Simulation summary

Within harmonic transition-state theory on rev-vdW-DF2, the loss of one H atom from adsorbed CH3CH2I to the Mo(110) surface, leaving CH2CH2I* and H*, at a CH2CHCH2 precoverage of 2.7 per nm² (1.12 nm² cell) (remark: this method missed its lab check on clean surfaces' barriers; the barrier may be too high, as the path starts above the reactants' lowest state; any barrier to entering the layer is left out; the saddle is mainly another motion than the bond's breaking; further bonds break past the saddle) is found to have a log10 of the reactive sticking coefficient at 300 °C, neglecting site blocking by the layer of 0.0.
H2O* dissociation to OH* + H* on F/Ir(111) with 13.6 F atoms/nm² (1.03 nm² cell) was studied in harmonic transition-state theory on optB88-vdW//rev-vdW-DF2 (remark: the same calculation in rev-vdW-DF2 missed its lab check on clean surfaces' barriers; any barrier to entering the layer is left out), where its log10 of the reactive sticking coefficient at 300 °C, neglecting site blocking by the layer equals -2.3.
the reaction Ru(acac)3* → Ru(acac)2* + acac* on Ru(0001) precovered with 3.8 NH per nm² (1.59 nm² cell, acac: acetylacetonate) was studied in harmonic transition-state theory on rev-vdW-DF2 (remark: this method missed its lab check on clean surfaces' barriers; the barrier may be too high, as the path starts above the reactants' lowest state; any barrier to entering the layer is left out; DFT didn't follow the whole path; may be too fast, as any rise to the separated fragments isn't counted), where its log10 of the reactive sticking coefficient at 300 °C, neglecting site blocking by the layer equals 0.0.
Rh(CH2CHCH2)3* dissociation to Rh(CH2CHCH2)2(CH2CHCH)* + H* on H/Rh(111) with an initial coverage of 5.1 H atoms/nm² (1.57 nm² cell) was studied in harmonic transition-state theory on r2SCAN+rVV10//rev-vdW-DF2 (remark: the same calculation in rev-vdW-DF2 missed its lab check on clean surfaces' barriers; any barrier to entering the layer is left out; the slab's lower magnetic state isn't used; may be too fast, as any rise to the separated fragments isn't counted), where its log10 of the reactive sticking coefficient at 300 °C, neglecting site blocking by the layer equals 0.0.